Computed values

According to TASK, an O-site vacancy near the SiO<sub>2</sub> (nitrided)/SiC (4H, polar faces) interface (3.9 Å into the amorphous SiO2 from interface 1, the Si face, (0001), of 4H-SiC against nitrided SiO2, at a site bonded to 2 Si) (remark: one site in one model; a metastable level in HSE06; not converged with the cell's size; the same calculation in HSE06 missed its lab check) has a trap energy E<sub>T</sub> − E<sub>V</sub> for the +2/+1 transition, with E<sub>V</sub> of 4H-SiC of 0.45 eV.